With SevenNet-0 (machine-learned potential), we obtain for Zr_Hf in B6CrHf2 (P-31m, trigonal) (1 out of 6) a substitution energy of 0.24 eV.
With PET-MAD-S 1.6 (machine-learned potential), we obtain for Cu_Sn in Sb2SnTe4 (R-3m, rhombohedral) (1 out of 4) (remark: doubtful: it includes the strain energy of another functional's geometry) a substitution energy of 0.86 eV.
Calculations on Al_Si in As4GeSiZn2 (I-42m, tetragonal) (1 out of 4) with DFT-PBEsol yield a substitution energy of -0.38 eV.
With DFT-HSE06, we obtain for C_N (next to 6 Nb) in HfN6Nb3Ta2 (P-6m2, hexagonal) (1 out of 24) a substitution energy of 1.09 eV.